DFT results

When the reaction ScCl2* + F* + HCl(g) → ScCl3* + HF(g) at a top Sc atom (originally bonded to 6 F) on hexacoordinate site on the (100) face of ScF3 (1.62 nm² cell) is calculated with RPBE//r2SCAN+rVV10 (remark: not checked against measurements; a state may be metastable), the reaction energy of the ligand's uptake is 0.86 eV. When a pair of neutral V and Bi atoms in vacuum (lowest electronic state found, relative to the separate atoms) is calculated with scalar-relativistic CCSD(T) (remark: not checked against measurements; lacks spin-orbit coupling, which matters here), the interaction energy (1 Å apart) is 199.5 eV, the interaction energy (1.1 Å apart) is 134.1 eV, the interaction energy (1.2 Å apart) is 90.69 eV, the interaction energy (1.3 Å apart) is 60.32 eV, the interaction energy (1.5 Å apart) is 26.36 eV and the interaction energy (1.6 Å apart) is 17.09 eV. We ran HSE06 on r2SCAN geometries on a Zn atom (bonded to 4 O at 1.97 to 1.99 Å) in a-InGaZnO4 (cooling rate 3 K/ps) (defect-free, quenched sample 8) (remark: such values missed their lab check; a learned potential made the glass) and found that its quadrupole coupling C_Q of ⁶⁷Zn is -17.5 MHz. We ran r2SCAN+rVV10//rev-vdW-DF2 on (CH3)3CNH(ads) → (CH3)3CN(ads) + H(ads) on hexagonal MoSi2(10-11) (Si termination) (remark: not checked against measurements) and found that its reaction energy (each species adsorbed separately) is 0.04 eV. When an O atom (bonded to 2 In, 1 Ga and 1 Zn; 2.72 Å from the defect) at an O vacancy holding one H (charge -1; as H on metal; the missing O was bonded to 2 In and 1 Ga; nearest metals In at 1.4 Å, In at 1.8 Å, Ga at 2.3 Å, Zn at 3.4 Å and Zn at 3.4 Å) in a-InGaZnO (In:Ga:Zn = 1:3:2) is calculated with LAK on r2SCAN geometries (remark: such values missed their lab check; a learned potential made the glass; metals trap two of the electrons, and in HSE06 such forms are almost never as stable as charge +1), the quadrupole coupling C_Q of ¹⁷O is -2.69 MHz. We ran r2SCAN+rVV10 on a (001)-oriented SrRuO3/P4mm-BaTiO3/SrRuO3 heterostructure with RuO2-terminated electrodes under short-circuit boundary conditions (17 cation planes thick, ending in BaO, at -1% biaxial strain, cubic perovskite SrRuO3 strained to fit the film, abrupt single-domain model, planes counted from the interface that the polarization points away from) (remark: not checked against measurements) and found that its density of states at the Fermi level in cation plane 7 is 3e-07 per eV per cation, its density of states at the Fermi level in cation plane 8 is 4.1e-07 per eV per cation, its density of states at the Fermi level in cation plane 9 is 3.4e-08 per eV per cation, its density of states at the Fermi level in cation plane 10 is 4e-06 per eV per cation, its density of states at the Fermi level in cation plane 11 is 4.5e-07 per eV per cation and its density of states at the Fermi level in cation plane 12 is 7.9e-05 per eV per cation. When the Al adatom on Al-terminated L12 Al3Sc(210) (ideal cut, lowest-energy termination) is calculated with RPBE + transition-state theory with r2SCAN vibrations (remark: the same calculation in r2SCAN missed its lab check on pure metals' adatoms; the barrier is too low for transition-state theory; this ideal face wouldn't be stable in equilibrium), the log10 of the defect's own diffusion coefficient in cm²/s at 300 °C (along [001]) is -3.6. We ran r2SCAN+rVV10 on the reaction PH3(g) → PH2* + H* (dissociative adsorption) at the two atoms of one dimer (bare Si and bare Si) on clean Si(001)-2×1 having a lone gallium atom in the subsurface position just under the site (2.36 nm² cell) (remark: this method missed its lab check on barriers) and found that its transition-state energy (relative to the separated reactants) is -0.56 eV and its reverse barrier is 1.76 eV.